SrMg3SnN4 in Cm, No. 8, +0.75% (001) biaxial strain by r2SCAN -> lowest optical phonon at the zone centre (negative if imaginary) 61.27 cm⁻¹
Pt4GaAl3 in P4/mmm by PBEsol -> lowest optical phonon at the zone centre (negative if imaginary) 30.11 cm⁻¹
Sc2IrSn in P4/mmm, No. 123 by PBEsol -> lowest optical phonon at the zone centre (negative if imaginary) 72.74 cm⁻¹, resistivity from phonons at 300 K (in the basal plane) 31.53 μΩ cm, resistivity from phonons at 300 K (along c) 21.75 μΩ cm, electron-phonon coupling constant λ 0.325, electrons' mean free path at 300 K 6.365 nm
HfS in I4_1md, No. 109 by BEEF-vdW -> lowest optical phonon at the zone centre (negative if imaginary) 120.6 cm⁻¹
YRhC2 in Amm2, +2% uniaxial strain along [010] by r2SCAN -> lowest optical phonon at the zone centre (negative if imaginary) 150.4 cm⁻¹
Hf2Nb2C3N in Pmmm by PBEsol -> lowest optical phonon at the zone centre (negative if imaginary) 133.8 cm⁻¹
CdZnSi2As4 in I-4, No. 82, (100) plane strained biaxially by +2%, remaining dimensions unchanged by PET-MAD-S 1.6 (machine-learned potential) -> lowest optical phonon at the zone centre (negative if imaginary) 66.58 cm⁻¹
TaCr2 in Fd-3m, No. 227, +2% uniaxial deformation along [111] by HSE06 -> lowest optical phonon at the zone centre (negative if imaginary) 149.6 cm⁻¹
2H-TaS2 in P63/mmc, +1.5% uniaxial strain along [11-20] by r²SCAN+D3(BJ) -> lowest optical phonon at the zone centre (negative if imaginary) 25.29 cm⁻¹
BaCuZnIn in R3m, No. 160 by PET-OMAD-S (machine-learned potential) -> lowest optical phonon at the zone centre (negative if imaginary) 57.97 cm⁻¹
LaYSn2 in Amm2 by PBEsol -> lowest optical phonon at the zone centre (negative if imaginary) 73.78 cm⁻¹, electron-phonon coupling constant λ 0.313, electrons' mean free path at 300 K 5.823 nm
BeCdGe2As4 in I-4, +2% uniaxial strain along [001] by PBEsol -> lowest optical phonon at the zone centre (negative if imaginary) 64.45 cm⁻¹